Computed values

compound; case; functional; nuclear quadrupole coupling constant (NQCC) of gallium-69 [MHz]; Voronoi spin population of the atom [electrons]
GaN; Ga-site Sc neighboring Ga-site Fe, charge +1, spin 2, about C1 symmetry, nucleus: Ga with 4 N at 1.93 to 2.01 Å, 3.15 Å from the atom with the most spin; r²SCAN on HSE06 geometries; 20.5; 0.007